| formula | theory | result | expt. |
|---|---|---|---|
| filled skutterudite LaRu4Sb12 | HSEsol | incompressibility 119 GPa | bulk modulus = 98 GPa (filled skutterudite) |
| Nb4AlC3 MAX phase | SCAN | elastic tensor component C33 357 GPa; elastic tensor component C44 165 GPa; elastic tensor component C66 158 GPa | - |